{"compound": "In interstitial at the a-SiO2/a-InGaZnO4 interface, structural model 2", "system": "0.6 Å into the amorphous SiO2 from interface 1, bonded to 6 O at charge +3, bonded to 6 O at charge +1", "method": "HISS", "remark": "one site in one model; includes a wider rearrangement of the stack; not converged with the cell's size; the same calculation in HSE06 missed its lab check", "trap energy ET − EV for the +3/+1 transition, with respect to the a-InGaZnO4 valence band [eV]": 2.96}